Simulation summary

formula & system & method & remark & result \\
\hline
amorphous In-Ga-Zn-O (In:Ga:Zn = 2:2:1) & O atom (of a hydroxyl; neighbours Ga at 1.87 Å (which has 4 O), Ga at 2.05 Å (5 O); H at 0.997 Å; 1.0 Å from the defect) at interstitial H (charge +1; as a hydroxyl; nearest metals Ga at 2.2 Å, Ga at 2.5 Å, Ga at 2.7 Å, In at 2.8 Å and Ga at 3.3 Å), convolved with a 1 eV broadening function, energies calibrated on the observed peak of ZnO & LAK with a full core hole on r2SCAN geometries & such values missed their lab check; a learned potential made the glass & leading-edge position of the O K-edge XAS at σ$_{abs}$ = 0.25 Mb 533.92 eV; center of gravity of the O K-edge absorption from 528 to 548 eV 539.58 eV; O K-edge XAS peak position (1st of 3 peaks) 535.6 eV; O K-edge XAS peak position (peak 2 of 3) 538.8 eV; position of the 3rd of 3 oxygen K-edge X-ray absorption peaks 541.4 eV \\
amorphous GaZnO_x (Ga/Zn = 1/5) & O atom (neighbours Zn at 1.93 Å (which has 3 O), Zn at 1.94 Å (4 O), Zn at 1.95 Å (4 O), Zn at 2.15 Å (4 O)), undefected host, quenched structure no. 5, broadening width 1 eV, energies corrected to reproduce the experimental peak in ZnO & LAK with a full core hole on r2SCAN geometries & such values missed their lab check; a learned potential made the glass & leading-edge position of the O K-edge XAS at σ$_{abs}$ = 0.25 Mb 531.66 eV; center of gravity of the O K-edge absorption from 528 to 548 eV 538.75 eV; O K-edge XAS peak position (1st of 3 peaks) 534.0 eV; O K-edge XAS peak position (peak 2 of 3) 537.3 eV; position of the 3rd of 3 oxygen K-edge X-ray absorption peaks 542.9 eV \\
amorphous InZnO_x (In/Zn = 1/2) & O atom (neighbours Zn at 1.85 Å (which has 3 O), Zn at 1.97 Å (4 O), In at 2.11 Å (5 O), In at 2.46 Å (6 O)), sample from quench run 7, no defects, structurally rearranged to lower energy, line broadening of 1 eV, absolute energy scale set by the measured peak of ZnO & r2SCAN with a full core hole & such values missed their lab check; a learned potential made the glass & leading-edge position of the O K-edge XAS at σ$_{abs}$ = 0.25 Mb 531.42 eV; center of gravity of the O K-edge absorption from 528 to 548 eV 538.55 eV; O K-edge XAS peak position (1st of 3 peaks) 532.4 eV; O K-edge XAS peak position (peak 2 of 3) 537.6 eV; position of the 3rd of 3 oxygen K-edge X-ray absorption peaks 542.9 eV \\
amorphous In-Ga-Zn-O (In:Ga:Zn = 3:2:1) & O atom (neighbours Ga at 1.82 Å (which has 4 O), Zn at 1.95 Å (4 O), Ga at 1.98 Å (5 O)), undefected host, quenched structure no. 6, broadening width 1 eV, energies corrected to reproduce the experimental peak in ZnO & r2SCAN with half a core hole & such values missed their lab check; a learned potential made the glass & leading-edge position of the O K-edge XAS at σ$_{abs}$ = 0.25 Mb 532.36 eV; center of gravity of the O K-edge absorption from 528 to 548 eV 538.95 eV; O K-edge XAS peak position (1st of 3 peaks) 536.2 eV; O K-edge XAS peak position (peak 2 of 3) 540.3 eV; position of the 3rd of 3 oxygen K-edge X-ray absorption peaks 545.9 eV \\
amorphous In-Ga-Zn-O (In:Ga:Zn = 2:3:1) & O atom (neighbours Ga at 1.86 Å (which has 5 O), Ga at 1.87 Å (4 O), Ga at 1.93 Å (5 O)), undefected host, quenched structure no. 4, broadening width 1 eV, energies corrected to reproduce the experimental peak in ZnO & LAK with a full core hole on r2SCAN geometries & such values missed their lab check; a learned potential made the glass & leading-edge position of the O K-edge XAS at σ$_{abs}$ = 0.25 Mb 533.35 eV; center of gravity of the O K-edge absorption from 528 to 548 eV 538.52 eV; O K-edge XAS peak position (1st of 2 peaks) 536.1 eV; O K-edge XAS peak position (peak 2 of 2) 542.6 eV \\
amorphous In-Ga-Zn-O (In:Ga:Zn = 5:1:6) & O atom (neighbours Zn at 1.95 Å (which has 4 O), Zn at 2.01 Å (5 O), Zn at 2.04 Å (4 O), Zn at 2.07 Å (4 O)), undefected host, quenched structure no. 5, broadening width 1 eV, energies corrected to reproduce the experimental peak in ZnO & r2SCAN with a full core hole & such values missed their lab check; a learned potential made the glass & leading-edge position of the O K-edge XAS at σ$_{abs}$ = 0.25 Mb 532.13 eV; center of gravity of the O K-edge absorption from 528 to 548 eV 538.13 eV; O K-edge XAS peak position (1st of 2 peaks) 535.2 eV; O K-edge XAS peak position (peak 2 of 2) 546.4 eV \\
amorphous In-Ga-Zn-O (In:Ga:Zn = 4:2:3) & O atom (neighbours Ga at 1.85 Å (which has 5 O), Zn at 1.89 Å (4 O), Ga at 1.89 Å (4 O)), undefected host, quenched structure no. 6, broadening width 1 eV, energies corrected to reproduce the experimental peak in ZnO & r2SCAN with half a core hole & such values missed their lab check; a learned potential made the glass & leading-edge position of the O K-edge XAS at σ$_{abs}$ = 0.25 Mb 532.68 eV; center of gravity of the O K-edge absorption from 528 to 548 eV 539.14 eV; O K-edge XAS peak position (1st of 2 peaks) 535.7 eV; O K-edge XAS peak position (peak 2 of 2) 538.6 eV \\
amorphous In-Ga-Zn-O (In:Ga:Zn = 3:1:2) & O atom (neighbours Zn at 1.96 Å (which has 5 O), In at 2.10 Å (6 O), In at 2.22 Å (6 O)), undefected host, quenched structure no. 6, broadening width 1 eV, energies corrected to reproduce the experimental peak in ZnO & r2SCAN with half a core hole & such values missed their lab check; a learned potential made the glass & leading-edge position of the O K-edge XAS at σ$_{abs}$ = 0.25 Mb 530.78 eV; center of gravity of the O K-edge absorption from 528 to 548 eV 538.51 eV; O K-edge XAS peak position (1st of 4 peaks) 533.4 eV; O K-edge XAS peak position (peak 2 of 4) 537.5 eV; position of the 3rd of 4 oxygen K-edge X-ray absorption peaks 541.8 eV; photon energy of the 4th of 4 absorption maxima at the oxygen K edge 547.2 eV \\
amorphous GaZnO_x (Ga/Zn = 2/1) & O atom (of a hydroxyl; neighbours Ga at 1.84 Å (which has 4 O), Ga at 1.92 Å (5 O); H at 0.993 Å; 0.99 Å from the defect) at interstitial H (charge +1; as a hydroxyl; nearest metals Ga at 2.3 Å, Ga at 2.4 Å, Ga at 2.6 Å, Ga at 3.3 Å and Ga at 3.3 Å), convolved with a 1 eV broadening function, energies calibrated on the observed peak of ZnO & LAK with a full core hole on r2SCAN geometries & such values missed their lab check; a learned potential made the glass & leading-edge position of the O K-edge XAS at σ$_{abs}$ = 0.25 Mb 534.23 eV; center of gravity of the O K-edge absorption from 528 to 548 eV 539.99 eV; O K-edge XAS peak position (1st of 2 peaks) 536.4 eV; O K-edge XAS peak position (peak 2 of 2) 540.3 eV \\
amorphous In-Ga-Zn-O (In:Ga:Zn = 1:1:2) & O atom (neighbours Zn at 1.98 Å (which has 4 O), Zn at 1.99 Å (4 O), In at 2.18 Å (6 O), In at 2.18 Å (6 O)), undefected host, quenched structure no. 8, broadening width 1 eV, energies corrected to reproduce the experimental peak in ZnO & r2SCAN with a full core hole & such values missed their lab check; a learned potential made the glass & leading-edge position of the O K-edge XAS at σ$_{abs}$ = 0.25 Mb 532.00 eV; center of gravity of the O K-edge absorption from 528 to 548 eV 538.59 eV; O K-edge XAS peak position (1st of 2 peaks) 533.5 eV; O K-edge XAS peak position (peak 2 of 2) 537.7 eV \\
amorphous InZnO_x (In/Zn = 5/1) & O atom (neighbours Zn at 1.95 Å (which has 5 O), Zn at 2.04 Å (5 O), In at 2.18 Å (5 O), In at 2.24 Å (6 O)), sample from quench run 5, no defects, structurally rearranged to lower energy, line broadening of 1 eV, absolute energy scale set by the measured peak of ZnO & r2SCAN with a full core hole & such values missed their lab check; a learned potential made the glass & leading-edge position of the O K-edge XAS at σ$_{abs}$ = 0.25 Mb 532.08 eV; center of gravity of the O K-edge absorption from 528 to 548 eV 538.23 eV; O K-edge XAS peak position (1st of 3 peaks) 534.8 eV; O K-edge XAS peak position (peak 2 of 3) 537.2 eV; position of the 3rd of 3 oxygen K-edge X-ray absorption peaks 546.2 eV \\
amorphous InGaO_x (In/Ga = 1/1) & O atom (neighbours Ga at 1.85 Å (which has 5 O), Ga at 2.02 Å (5 O), In at 2.19 Å (6 O), In at 2.31 Å (6 O)), undefected host, quenched structure no. 8, broadening width 1 eV, energies corrected to reproduce the experimental peak in ZnO & r2SCAN with a full core hole & such values missed their lab check; a learned potential made the glass & leading-edge position of the O K-edge XAS at σ$_{abs}$ = 0.25 Mb 532.77 eV; center of gravity of the O K-edge absorption from 528 to 548 eV 538.57 eV; oxygen K-shell absorption peak energy E$_p$ (only peak) 534.4 eV \\
amorphous In-Ga-Zn-O (In:Ga:Zn = 2:1:1) & O atom (neighbours Zn at 1.96 Å (which has 4 O), In at 2.12 Å (6 O), In at 2.22 Å (6 O), In at 2.32 Å (5 O); 2.15 Å from the defect) at an O vacancy (charge 0; the missing O was bonded to 3 In and 1 Zn; nearest metals In at 1.8 Å, Zn at 2.1 Å, In at 2.3 Å, In at 2.3 Å and Ga at 3.3 Å), convolved with a 1 eV broadening function, energies calibrated on the observed peak of ZnO & r2SCAN with a full core hole & such values missed their lab check; a learned potential made the glass & leading-edge position of the O K-edge XAS at σ$_{abs}$ = 0.25 Mb 531.11 eV; center of gravity of the O K-edge absorption from 528 to 548 eV 538.63 eV; O K-edge XAS peak position (1st of 3 peaks) 532.7 eV; O K-edge XAS peak position (peak 2 of 3) 540.8 eV; position of the 3rd of 3 oxygen K-edge X-ray absorption peaks 546.6 eV \\
amorphous In-Ga-Zn-O (In:Ga:Zn = 1:2:1) & O atom (neighbours In at 2.07 Å (which has 5 O), In at 2.09 Å (6 O), In at 2.12 Å (6 O)), undefected host, quenched structure no. 6, broadening width 1 eV, energies corrected to reproduce the experimental peak in ZnO & LAK with a full core hole on r2SCAN geometries & such values missed their lab check; a learned potential made the glass & leading-edge position of the O K-edge XAS at σ$_{abs}$ = 0.25 Mb 531.42 eV; center of gravity of the O K-edge absorption from 528 to 548 eV 538.34 eV; O K-edge XAS peak position (1st of 3 peaks) 533.1 eV; O K-edge XAS peak position (peak 2 of 3) 538.9 eV; position of the 3rd of 3 oxygen K-edge X-ray absorption peaks 540.3 eV \\
amorphous phase of InGaZnO$_4$ (3 K/ps quench) & O atom (neighbours Ga at 1.90 Å (which has 4 O), Ga at 2.02 Å (5 O), In at 2.03 Å (4 O), Zn at 2.36 Å (5 O)), undefected host, quenched structure no. 5, broadening width 1 eV, energies corrected to reproduce the experimental peak in ZnO & r2SCAN with half a core hole & such values missed their lab check; a learned potential made the glass & leading-edge position of the O K-edge XAS at σ$_{abs}$ = 0.25 Mb 531.44 eV; center of gravity of the O K-edge absorption from 528 to 548 eV 538.94 eV; O K-edge XAS peak position (1st of 2 peaks) 535.6 eV; O K-edge XAS peak position (peak 2 of 2) 542.6 eV \\
amorphous In-Ga-Zn-O (In:Ga:Zn = 3:1:1) & O atom (neighbours Ga at 1.83 Å (which has 4 O), Zn at 1.93 Å (4 O), In at 2.16 Å (5 O)), undefected host, quenched structure no. 6, broadening width 1 eV, energies corrected to reproduce the experimental peak in ZnO & r2SCAN with half a core hole & such values missed their lab check; a learned potential made the glass & leading-edge position of the O K-edge XAS at σ$_{abs}$ = 0.25 Mb 531.65 eV; center of gravity of the O K-edge absorption from 528 to 548 eV 538.98 eV; O K-edge XAS peak position (1st of 2 peaks) 534.8 eV; O K-edge XAS peak position (peak 2 of 2) 538.4 eV \\
amorphous In-Ga-Zn-O (In:Ga:Zn = 2:1:2) & O atom (neighbours Ga at 1.90 Å (which has 4 O), Zn at 1.96 Å (4 O), Zn at 2.02 Å (4 O), In at 2.42 Å (5 O)), undefected host, quenched structure no. 7, broadening width 1 eV, energies corrected to reproduce the experimental peak in ZnO & LAK with a full core hole on r2SCAN geometries & such values missed their lab check; a learned potential made the glass & leading-edge position of the O K-edge XAS at σ$_{abs}$ = 0.25 Mb 531.98 eV; center of gravity of the O K-edge absorption from 528 to 548 eV 538.52 eV; O K-edge XAS peak position (1st of 4 peaks) 534.3 eV; O K-edge XAS peak position (peak 2 of 4) 537.8 eV; position of the 3rd of 4 oxygen K-edge X-ray absorption peaks 544.9 eV; photon energy of the 4th of 4 absorption maxima at the oxygen K edge 547.5 eV \\
amorphous InGaO_x (In/Ga = 1/2) & O atom (neighbours Ga at 1.82 Å (which has 4 O), Ga at 1.93 Å (5 O), Ga at 2.01 Å (5 O)), undefected host, quenched structure no. 5, broadening width 1 eV, energies corrected to reproduce the experimental peak in ZnO & r2SCAN with a full core hole & such values missed their lab check; a learned potential made the glass & leading-edge position of the O K-edge XAS at σ$_{abs}$ = 0.25 Mb 532.51 eV; center of gravity of the O K-edge absorption from 528 to 548 eV 538.87 eV; O K-edge XAS peak position (1st of 2 peaks) 534.3 eV; O K-edge XAS peak position (peak 2 of 2) 539.0 eV \\
amorphous InZnO_x (In/Zn = 1/1) & O atom (neighbours Zn at 1.94 Å (which has 4 O), Zn at 2.04 Å (4 O), In at 2.17 Å (6 O), In at 2.45 Å (4 O); 3.85 Å from the defect) at an O vacancy (charge 0; the missing O was bonded to 1 In and 2 Zn; nearest metals Zn at 1.7 Å, In at 1.8 Å, Zn at 2.3 Å, Zn at 3.4 Å and Zn at 3.5 Å), convolved with a 1 eV broadening function, energies calibrated on the observed peak of ZnO & r2SCAN with half a core hole & such values missed their lab check; a learned potential made the glass; the structure isn't a minimum in HSE06 & leading-edge position of the O K-edge XAS at σ$_{abs}$ = 0.25 Mb 531.32 eV; center of gravity of the O K-edge absorption from 528 to 548 eV 538.31 eV; O K-edge XAS peak position (1st of 3 peaks) 534.5 eV; O K-edge XAS peak position (peak 2 of 3) 537.7 eV; position of the 3rd of 3 oxygen K-edge X-ray absorption peaks 546.1 eV \\
amorphous GaZnO_x (Ga/Zn = 1/2) & O atom (neighbours Zn at 1.80 Å (which has 3 O), Ga at 1.89 Å (4 O), Zn at 1.99 Å (5 O), Zn at 2.16 Å (4 O); 3.59 Å from the defect) at an O vacancy (charge +2; the missing O was bonded to 1 Ga and 3 Zn; nearest metals Zn at 2.5 Å, Zn at 2.7 Å, Zn at 2.8 Å, Zn at 2.9 Å and Ga at 3.0 Å), convolved with a 1 eV broadening function, energies calibrated on the observed peak of ZnO & LAK with a full core hole on r2SCAN geometries & such values missed their lab check; a learned potential made the glass; includes a lasting rearrangement of the glass & leading-edge position of the O K-edge XAS at σ$_{abs}$ = 0.25 Mb 531.83 eV; center of gravity of the O K-edge absorption from 528 to 548 eV 538.85 eV; O K-edge XAS peak position (1st of 2 peaks) 537.6 eV; O K-edge XAS peak position (peak 2 of 2) 541.8 eV \\
amorphous InGaO_x (In/Ga = 1/5) & O atom (neighbours Ga at 1.95 Å (which has 4 O), Ga at 1.98 Å (5 O), Ga at 2.01 Å (5 O), Ga at 2.27 Å (5 O); 3.87 Å from the defect) at an O vacancy (charge +2; the missing O was bonded to 1 In and 2 Ga; nearest metals Ga at 2.4 Å, Ga at 2.6 Å, In at 2.6 Å, In at 3.0 Å and Ga at 3.1 Å), convolved with a 1 eV broadening function, energies calibrated on the observed peak of ZnO & r2SCAN with half a core hole & such values missed their lab check; a learned potential made the glass; includes a lasting rearrangement of the glass & leading-edge position of the O K-edge XAS at σ$_{abs}$ = 0.25 Mb 532.57 eV; center of gravity of the O K-edge absorption from 528 to 548 eV 539.15 eV; O K-edge XAS peak position (1st of 3 peaks) 535.4 eV; O K-edge XAS peak position (peak 2 of 3) 541.1 eV; position of the 3rd of 3 oxygen K-edge X-ray absorption peaks 545.9 eV \\
amorphous In-Ga-Zn-O (In:Ga:Zn = 1:3:6) & O atom (of a hydroxyl; neighbours Zn at 1.98 Å (which has 4 O), Zn at 2.15 Å (5 O), In at 2.33 Å (6 O); H at 0.983 Å; 0.98 Å from the defect) at interstitial H (charge +1; as a hydroxyl; nearest metals Zn at 2.4 Å, Zn at 2.4 Å, Zn at 2.5 Å, In at 2.8 Å and Ga at 2.8 Å), convolved with a 1 eV broadening function, energies calibrated on the observed peak of ZnO & LAK with a full core hole on r2SCAN geometries & such values missed their lab check; a learned potential made the glass; includes a lasting rearrangement of the glass & leading-edge position of the O K-edge XAS at σ$_{abs}$ = 0.25 Mb 533.72 eV; center of gravity of the O K-edge absorption from 528 to 548 eV 539.23 eV; O K-edge XAS peak position (1st of 2 peaks) 536.4 eV; O K-edge XAS peak position (peak 2 of 2) 539.2 eV \\
amorphous GaZnO_x (Ga/Zn = 5/1) & O atom (neighbours Ga at 1.83 Å (which has 4 O), Zn at 1.91 Å (4 O), Ga at 1.91 Å (5 O)), undefected host, quenched structure no. 3, broadening width 1 eV, energies corrected to reproduce the experimental peak in ZnO & LAK with a full core hole on r2SCAN geometries & such values missed their lab check; a learned potential made the glass & leading-edge position of the O K-edge XAS at σ$_{abs}$ = 0.25 Mb 532.31 eV; center of gravity of the O K-edge absorption from 528 to 548 eV 538.81 eV; O K-edge XAS peak position (1st of 3 peaks) 533.9 eV; O K-edge XAS peak position (peak 2 of 3) 541.1 eV; position of the 3rd of 3 oxygen K-edge X-ray absorption peaks 544.1 eV \\
amorphous In-Zn oxide (In:Zn = 1:3) & O atom (neighbours Zn at 1.93 Å (which has 4 O), Zn at 1.94 Å (4 O), Zn at 1.94 Å (4 O), In at 2.26 Å (6 O)), defect-free, quenched sample 5, 1 eV broadening, energy scale calibrated to ZnO's measured peak & r2SCAN with half a core hole & such values missed their lab check; a learned potential made the glass & leading-edge position of the O K-edge XAS at σ$_{abs}$ = 0.25 Mb 531.82 eV; center of gravity of the O K-edge absorption from 528 to 548 eV 539.04 eV; O K-edge XAS peak position (1st of 3 peaks) 533.4 eV; O K-edge XAS peak position (peak 2 of 3) 538.4 eV; position of the 3rd of 3 oxygen K-edge X-ray absorption peaks 542.6 eV \\